DFT results

r²SCAN run on B2 CoGa finished: crystal density = 9.17 g/cm^3, cohesive energy (E_coh) = 3.97 eV per atom, density of states at the Fermi level = 0.313 per eV per atom
rev-vdW-DF2 run on TaSb7F40 in P-1 finished: crystal density = 4.21 g/cm^3, energy above the convex hull of competing phases = 11 meV/atom
r²SCAN run on Sr4Nb4O11N in P4/m, tetragonal, no spin finished: crystal density = 5.79 g/cm^3, cohesive energy (E_coh) = 6.42 eV per atom, density of states at the Fermi level = 0.234 per eV per atom
r²SCAN+rVV10 run on ordered CdTe0.5S0.5 in Pna2_1, orthorhombic finished: crystal density = 5.42 g/cm^3, energy above the convex hull of competing phases = 16 meV/atom, cohesive energy (E_coh) = 2.70 eV per atom
r²SCAN+rVV10 run on La2GaGe2 in Immm, orthorhombic finished: crystal density = 6.72 g/cm^3, energy above the convex hull of competing phases = 111 meV/atom, cohesive energy (E_coh) = 4.72 eV per atom, density of states at the Fermi level = 0.57 per eV per atom
r²SCAN run on ordered In0.5Al0.5Sb in P-4m2, tetragonal finished: crystal density = 4.98 g/cm^3, energy above the convex hull of competing phases = 9 meV/atom, cohesive energy (E_coh) = 3.01 eV per atom
GGA-PBEsol run on Mg3PdCu in Cmcm, orthorhombic finished: crystal density = 4.83 g/cm^3, energy above the convex hull of competing phases = 45 meV/atom, density of states at the Fermi level = 0.32 per eV per atom
vdW-DF-cx run on ordered Ta1.5Nb0.5Se in P4mm, tetragonal finished: crystal density = 11.92 g/cm^3, energy above the convex hull of competing phases = 4 meV/atom, density of states at the Fermi level = 0.58 per eV per atom
r²SCAN run on Cu2ZnSiSe2S2 in P1, triclinic finished: crystal density = 4.72 g/cm^3, energy above the convex hull of competing phases = 5 meV/atom, cohesive energy (E_coh) = 3.69 eV per atom
r²SCAN run on HoZnIn in P63/mmc finished: crystal density = 8.64 g/cm^3, energy above the convex hull of competing phases = -13 meV/atom, density of states at the Fermi level = 0.58 per eV per atom
r²SCAN+D4 run on GeAs2 in Pbam, orthorhombic finished: crystal density = 5.09 g/cm^3, energy above the convex hull of competing phases = -23 meV/atom
r²SCAN run on V64GeSi31C32 in P-6m2, hexagonal finished: crystal density = 5.32 g/cm^3, energy above the convex hull of competing phases = 41 meV/atom, cohesive energy (E_coh) = 5.98 eV per atom, density of states at the Fermi level = 0.49 per eV per atom